Calculated properties

* Hf adatom on Au(111): r2SCAN+rVV10 distance to the nearest Au atom (at the easiest hop's saddle) 2.51 Å, height above the clean surface's outermost atom (at the easiest hop's saddle) 1.67 Å, Bader charge (at the easiest hop's saddle) 1.61 e, magnitude of its Hirshfeld spin moment (at the easiest hop's saddle) 0.00 μB